Formula; System; Theory; Remark; Thermochemical threshold E_th(0 K) [eV]
gas-phase dissociative ionization e⁻ + RhCp(CO)(CNMe) → RhCp(CO) + CNMe⁺ + 2 e⁻; CNMe: methyl isocyanide; r2SCAN-D4//ωB97X-D3(BJ); "not checked against measurements; a ground state's spin is unsure"; 13.66
the gas-phase dissociative ionization e⁻ + InMe(SMe) → InMe + SMe⁺ + 2 e⁻; -; ωB97M-V//ωB97X-D3(BJ); not checked against measurements; 10.74
gas-phase dissociative ionization e⁻ + ZnH(iPr) → ZnH + iPr⁺ + 2 e⁻; -; r2SCAN-D4//ωB97X-D3(BJ); not checked against measurements; 9.81
ionizing collision of an electron with a free SnFCl3 molecule producing SnCl3 + F⁺ + 2e; -; CCSD(T)//ωB97X-D3(BJ); not checked against measurements; 22.03
gas-phase dissociative ionization e⁻ + SnMeEt → SnMe⁺ + C2H5 + 2 e⁻; -; r2SCAN-D4//ωB97X-D3(BJ); not checked against measurements; 8.81
gas-phase dissociative electron attachment e⁻ + SiMe2(NH2) → SiMe2 + NH2⁻; -; r2SCAN-D4//ωB97X-D3(BJ); not checked against measurements; 3.05
gas-phase dissociative ionization e⁻ + 1-C6H12 → CH2CHCH2CH2⁺ (rearranged) + C2H5 + 2 e⁻; parent molecule: 1-hexene; PBE0-D3(BJ)//ωB97X-D3(BJ); -; 10.23
the gas-phase dissociative electron attachment e⁻ + SiF3(acac) → SiF2(acac) + F⁻; acac: acetylacetonato; B2GP-PLYP-D3(BJ)//ωB97X-D3(BJ); not checked against measurements; 1.71